HSEsol predicts that Cd8Si8Sb15Te (C2, #5) has a theoretical band gap of 0.1 eV.
band alignment (HSE06, as a correction to r2SCAN) predicts that the (130) surface of VMg2BiO6 (Cmcm, #63) has a barrier for electrons from cubic SiC by HSE06 of 1.74 eV, a barrier for holes from cubic SiC by HSE06 of 0.78 eV and a limiting barrier from cubic SiC by HSE06 at the most stable face of 0.78 eV.
r2SCAN, from the Fermi surface predicts that CoScGe (Pnma, #62) has a mean plasma frequency of 1.47 eV.
r2SCAN+rVV10 predicts that CoY2C (Immm, #71) has a volume of 20 Å³ per atom.
r2SCAN+rVV10 predicts that TaMgLaCaO6 (P21, #4) has an electrons' distance to the next band at their edge of 0.19 eV, a holes' least distance to the next band, among the states near their edge of 0.00 eV, a hole mass in the lightest direction of 4.74 mₑ, a hole mass in the heaviest direction of 16.46 mₑ, a distance from the holes' edge to the other spin's of 0.00 eV and a holes' distance to the next band at their edge of 0.17 eV.
DFT (r2SCAN) gives Al2ZnGeN4 (I-42m, #121) a magnetic moment of 0.0 μB per atom.
HSE06 with spin-orbit coupling where it matters, at 300 K predicts that cubic perovskite barium stannate has a density-of-states mass of the electrons in HSE06 of 0.21 mₑ.
DFT (r2SCAN) predicts that the (210) surface of Fe4NbMg (F-43m, #216) has a surface energy of 2.3 J/m².
DFT (r2SCAN) predicts that Ni7B3 (P63mc, #186) has a shear modulus of 74 GPa and a Young's modulus of 202 GPa.
DFT (r2SCAN) predicts that WTa (Fd-3m, #227) has a shear modulus of 75 GPa and a Young's modulus of 206 GPa.
Measurements on Y2Ti2O7 (Fd-3m) find a density of 5.03 g/cm³ (pyrochlore, directly measured density). DFT (r2SCAN) gives pyrochlore Y2Ti2O7 (Fd-3m) a density of 4.98 g/cm³, an energy above competing phases of 9 meV/atom and a cohesive energy of 7.05 eV/atom.
DFT (r2SCAN) predicts that CaFe2O4-type Rh2NaO4 (remark: the magnetic order is undecided) has a magnetic moment of 0.1 μB per atom.